DFT results

crystal & space group & case & functional & theoretical E$_{gap}$ [eV] \\
\hline
Ir1 Mg2 Nb1 & F-43m & (110) surface, 9.0 Å film & hybrid DFT (HSE06) & 0.00 \\
Cs2KIrF6 & Fm-3m & - & hybrid DFT (HSE06) & 4.69 \\